First-principles data

* rhombohedral palladium(II) selenide (PdSe) (R-3m): SCAN density of states within about 0.2 eV of the Fermi energy 0.526 states/eV per atom, avg. Fermi velocity vF 6.741 10⁵ m/s
* rhombohedral In3Ga2AsSb4 (R3m): DFT (LDA) density of states within about 0.2 eV of the Fermi energy 0.046 states/eV per atom
* rhombohedral KAgCl3 (R-3c), +0.8% (0001) biaxial strain: OFR2 density of states within about 0.2 eV of the Fermi energy 0.279 states/eV per atom
* trigonal Ca2PdAu3Ga2 (P3m1): optB88-vdW density of states within about 0.2 eV of the Fermi energy 0.473 states/eV per atom
* trigonal sodium titanium disulfide (NaTiS2) (P-3m1): AM05 density of states within about 0.2 eV of the Fermi energy 0.575 states/eV per atom, avg. Fermi velocity vF 3.290 10⁵ m/s
* Zr4ZnSnC2 (P-6m2), on the lattice of Ta4ZnSnC2: DFT-PBEsol density of states within about 0.2 eV of the Fermi energy 0.600 states/eV per atom
* tetragonal W2Ni (I4/mcm): r²SCAN+rVV10 density of states within about 0.2 eV of the Fermi energy 0.973 states/eV per atom
* Cr2GaC MAX phase (P63/mmc), -2% biaxial strain in the (0001) plane: optPBE-vdW density of states within about 0.2 eV of the Fermi energy 0.819 states/eV per atom, energy relative to the unstrained structure 8.628 meV/atom, mean in-plane stress (negative in compression) -6.501 GPa